[DFT-PBE] ordered Ge₀.₅Si₀.₅O₂(001) (space group No. 5), 12.7 Å thick film: VBM depth below vacuum = 8.14 eV
[PW91] YAlO3 (space group Pnma), (100) surface, 8.0 Å film: VBM depth below vacuum = 6.26 eV
[vdW-DF2] beta-gallium oxide(100) (space group No. 12), 11.9 Å thick film: VBM depth below vacuum = 7.41 eV
[DFT-PBE] In4GaSb5 (space group R3m), (11-20) surface, 7.0 Å film: VBM depth below vacuum = 4.60 eV
[revPBE] chalcopyrite CuInS2 (space group I-42d), (110) surface, 7.9 Å film: VBM depth below vacuum = 5.11 eV; vs measured: CuInS2 (I-42d): ionisation energy = 5.05 eV
[DFT (LDA)] GeSi₅(100) (space group No. 44), d_slab = 7.8 Å, hydrogen termination: VBM depth below vacuum = 4.83 eV
[HSE06@PBE] SnPtS₄, two-dimensional crystal: VBM depth below vacuum = 6.63 eV
[RPBE+D3] Al3P2As (space group P3m1), (11-20) surface, 7.9 Å film: VBM depth below vacuum = 5.54 eV
[DFT-PBE] rutile germanium dioxide(110), 15.6 Å thick film: VBM depth below vacuum = 7.76 eV
[r2SCAN+rVV10] SnSb2Te4 (space group R-3m), sheet, 1 layer: VBM depth below vacuum = 4.99 eV
[DFT-PBEsol] calcium bromide chloride (CaBrCl) (space group No. 10), (110)-oriented surface, 3.5 Å thick film: VBM depth below vacuum = 6.43 eV
[DFT-HSE06] 4H-germanium(0001), d_slab = 13.3 Å, hydrogen termination: VBM depth below vacuum = 4.70 eV